{"compound": "Al(CH3)2Cl* dissociation to Al(CH3)2* and Cl* on the Al/Sc-terminated Al3Sc(111) surface at a preadsorbed Br coverage of 7.7 nm⁻²", "system": "in-plane cell area 1.16 nm²", "method": "rev-vdW-DF2", "remark": "this method missed its lab check on clean surfaces' barriers; the saddle has no imaginary mode on a rigid slab; any barrier to entering the layer is left out; the saddle is mainly another motion than the bond's breaking", "saddle-point energy with respect to the gaseous reactant [eV]": 0.52}
{"compound": "the reaction RuF5* → RuF4* + F* on Ru(0001) precovered with 15.7 Zn per nm²", "system": "1.02 nm² cell", "method": "RPBE//rev-vdW-DF2", "saddle-point energy with respect to the gaseous reactant [eV]": -1.01, "ΔETS relative to the clean surface (gas-phase reference for both) [eV]": 1.54}